Calculated properties

gaseous Ag(hfac)(thf), hfac: hexafluoroacetylacetonato, thf: tetrahydrofuran | PBE0-D3(BJ) | shortest center-to-ligand Ag-O distance: 2.149 angstrom | longest Ag–O distance from central atom to ligand: 2.357 angstrom | IAO atomic charge at the Ag center: 0.71 e | QTAIM atomic charge q(Ag) at the central atom: 0.70 e